First-principles data

With r2SCAN, we obtain for Rh3Co4Ni [Pm] (remark: doubtful: it includes the strain energy of another functional's geometry) a formation enthalpy of 0.0 eV per atom.
With r2SCAN, we obtain for Al5SeP4 [R-3m] a formation enthalpy of -0.5 eV per atom.
Calculations on Mg4ZnCdSe6 [C2] with r2SCAN yield a formation enthalpy of -1.2 eV per atom.
With r²SCAN+rVV10, we obtain for Pt5O8 [F-43m] a formation enthalpy of -0.3 eV per atom.
Calculations on Ru3Ir2Ni2 [R-3m] with PBEsol yield a formation enthalpy of 0.1 eV per atom.
Calculations on MgAg5 [P-62m] with PBEsol yield a formation enthalpy of -0.1 eV per atom.
With PBEsol, we obtain for InAlPSb [Pmc21] a formation enthalpy of -0.2 eV per atom.
With r2SCAN, we obtain for Hf3Ti3CN2 [P31m] a formation enthalpy of -1.1 eV per atom.
With PBEsol, we obtain for Ni2CuPb [Fm-3m] a formation enthalpy of 0.1 eV per atom.
With LDA, we obtain for Ta2MoSi2 [P4/mbm] a formation enthalpy of -0.5 eV per atom.
With r2SCAN, we obtain for LaCu5 [F-43m] a formation enthalpy of -0.1 eV per atom. In experiments on LaCu5 (P6/mmm), the formation enthalpy is -75.7 kJ/mol (298 K).
With rSCAN, we obtain for Hf2IrSi2 [P4/mbm] (remark: doubtful: it includes the strain energy of another functional's geometry) a formation enthalpy of -1.1 eV per atom.
With r2SCAN, we obtain for MgCoAu2B [P4/mmm] a formation enthalpy of 0.0 eV per atom.
Calculations on NiCu [Pm-3m] with PET-OMat-S (machine-learned potential) yield a formation enthalpy of 0.1 eV per atom.
Calculations on P2-sodium cobalt oxide [P63/mmc] with mBEEF yield a formation enthalpy of -1.7 eV per atom.
Calculations on AgCu5P [P4/mmm] with LDA (remark: doubtful: it includes the strain energy of another functional's geometry) yield a formation enthalpy of 0.1 eV per atom.